First-principles data

formula & space group & system & functional & remark & result \\
\hline
HfZrO4 & Pc & Si on Hf's site next to a vacancy of O, on the O site with 2 Hf + 1 Zr neighbours at a mean 2.11 Å, net spin 1 μB at charge -1 and 0 μB at charge -2 & HISS + one-dimensional multiphonon theory with HSE06 coupling & it has rearranged away from the named sites; such values missed their lab check badly, and real capture can be far faster & direct multiphonon capture cross-section at 300 K (electron capture at charge -1) 2.6e-16 cm² \\
AuAl₂ (purple plague) & Fm3̄m & suspended (111)-oriented film, 3.12 nm in thickness,, 27 atomic layers, both faces Al-terminated and cut 0.87 Å above the next Au layer, 300 K, current along [10-1] & RPBE on rescaled r²SCAN geometries & not checked against measurements & ballistic conductance per width (Fermi level shifted by -0.2 eV) 23.3 G₀/nm; ballistic conductance per width (Fermi level shifted by -0.1 eV) 22.2 G₀/nm; ballistic conductance per width (Fermi level shifted by +0.1 eV) 21.8 G₀/nm; ballistic conductance per width (Fermi level shifted by +0.2 eV) 21.6 G₀/nm \\